Formula  Symmetry  Case  Theory  Result
Cu2HgSiTe4  I-4  -  r2SCAN+rVV10  incompressibility 56 GPa
Zn2InGaO5  P63/mmc  carriers: holes  HSE06 with spin-orbit coupling where it matters, averaged at 300 K, over all directions  direction-averaged hole mass from HSE06 3.92 m₀
CrGeSbO6  No. 102  -  r2SCAN+U  cell volume per atom 10 Å³ per atom
ZnBeO2 (zinc beryllium oxide)  No. 122  -  r2SCAN+rVV10  heat of formation -2.3 eV atom⁻¹